[PBE+D3(BJ)] trigonal HfSTe (No. 156), neutral S_Te, 27-atom cell, from the pure elements: formation enthalpy = -1.28 eV
[PBEsol] In8PSb7 (P1), neutral Sb vacancy (site 5 of 7), 32-atom cell (remark: doubtful): net magnetic moment of the simulation cell (spin only) = 0.328 μ_B, largest single-site spin moment (m_max) = 0.038 μ_B
[PBE] TaW, film, in (010) orientation,, about 9 Å thick ({110} on the underlying cubic axes), with Ti for the outermost Ta: mean distance to the closest neighbouring atom = 2.706 angstrom, thickness t measured between outermost atomic centres = 6.833 angstrom, nearest-neighbour distance from a substitution site to the rest of the slab = 2.769 angstrom
[PBEsol] tetragonal Si₂W (No. 139), neutral Bᵢ, 27-atom cell: density of electronic states g(E) within roughly 0.4 eV on either side of the Fermi level = 0.224 states/eV per atom
[PBEsol] InN, film, in (101̄0) orientation,, about 12 Å thick, with B for the outermost In: ionization potential = 5.47 eV
[HSE06] S₃Sb₄Se₃, atomically thin sheet (remark: doubtful): ionization potential = 5.51 eV
[PBE] triclinic O₈Si₂SnZr (No. 1): ρ = 2.852 g/cm³, mean distance to the closest neighbouring atom = 1.740 angstrom, unit cell dimension a = 5.202 angstrom, unit-cell parameter b = 5.630 angstrom, c lattice constant = 7.835 angstrom, mean separation ⟨d⟩ between tin and its 4 closest neighbors = 1.961 angstrom
[r2SCAN] trigonal Hg₆SSe₂Te₃ (No. 156), neutral Hg_Se (site 2 of 2), 36-atom cell: mean radial displacement of the defect's first coordination shell (positive outward) = 0.225 angstrom, largest host-atom relaxation distance = 0.544 angstrom
[PET-OMat-S (machine-learned potential)] hexagonal MoN₂W (No. 194), (112̄0) slab, 5.7 Å film: surface energy γ = 2.05 J/m²
[PBEsol] trigonal NiSn₂Zn (No. 164), (101̄0) slab, 14.4 Å film: mean distance to the closest neighbouring atom = 2.535 angstrom, film thickness measured between the outermost atomic centers = 12.99 angstrom, shortest interatomic distance d_min = 2.481 angstrom
[PBE] Sr2ZrTiO6 (Fm-3m) (remark: doubtful: the cell and its end members may not have kept one structure): energy of mixing ΔE_mix (reference states: SrTiO₃ and SrZrO₃, both in space group Pm3̄m) = 1.102 meV per atom
[PBE] hexagonal AsCaLi (No. 189), (101̄0) slab, 18.6 Å film: mean distance to the closest neighbouring atom = 2.801 angstrom, film thickness measured between the outermost atomic centers = 17.48 angstrom, shortest interatomic distance d_min = 2.668 angstrom